Simulation summary

Within HSE06 hybrid DFT, rhombohedral ordered ZnSe0.75S0.25 (R3m, rhombohedral) is found to have a modulus of elasticity in tension of 78.9 GPa, a modulus of rigidity (G) of 30 GPa and a bulk modulus of 65 GPa. orthorhombic Cr3BO6 (Pnma, orthorhombic) was studied in HSE06 hybrid DFT (remark: the magnetic order is undecided), where its largest site-resolved magnetic moment equals 2.36 μ_B, its μ_0M_s equals 0.00 T and its energy gain of the FM state over the most stable alternative spin configuration equals -24 meV per magnetic atom. Within r2SCAN meta-GGA, BaSrDyBiO6 (F-43m) is found to have an average volume per atom of 15.7 A^3/atom. The (112) surface of CePdPtGe2 (P4/nmm) was studied in r2SCAN meta-GGA, where its vacuum work function equals 3.97 eV.